{"compound": "rhombohedral Dy-Hg-Cd compound Dy3Hg4Cd", "space_group": "R-3m", "method": "r2SCAN+rVV10", "elongation of the equilibrium crystal shape": 1, "flatness of the Wulff polyhedron": 1.053, "surface area fraction of the dominant form on the equilibrium crystal shape [%]": 22, "average surface energy of the equilibrium crystal shape [J m⁻²]": 1.18, "5 nm particle formation energy [eV atom⁻¹]": -0.337, "sphericity of the Wulff shape": 0.96}
{"compound": "tetragonal niobium phosphide (Nb3P)", "space_group": "I-4", "method": "r2SCAN", "elongation of the equilibrium crystal shape": 1.05, "flatness of the Wulff polyhedron": 1, "surface area fraction of the dominant form on the equilibrium crystal shape [%]": 25, "average surface energy of the equilibrium crystal shape [J m⁻²]": 2.28, "5 nm particle formation energy [eV atom⁻¹]": -0.411, "sphericity of the Wulff shape": 0.97}
{"compound": "orthorhombic molybdenum boride (Mo3B)", "space_group": "Cmcm", "method": "r2SCAN", "elongation of the equilibrium crystal shape": 1.02, "flatness of the Wulff polyhedron": 1.13, "surface area fraction of the dominant form on the equilibrium crystal shape [%]": 18, "average surface energy of the equilibrium crystal shape [J m⁻²]": 3.09, "5 nm particle formation energy [eV atom⁻¹]": 0.131, "sphericity of the Wulff shape": 0.97}
{"compound": "orthorhombic yttrium indium oxide (Y5In2O2)", "space_group": "Imma", "method": "r2SCAN", "remark": "with most of the surface rearranged", "elongation of the equilibrium crystal shape": 1.06, "flatness of the Wulff polyhedron": 1.031, "surface area fraction of the dominant form on the equilibrium crystal shape [%]": 36, "average surface energy of the equilibrium crystal shape [J m⁻²]": 0.96, "5 nm particle formation energy [eV atom⁻¹]": -1.504, "sphericity of the Wulff shape": 0.95}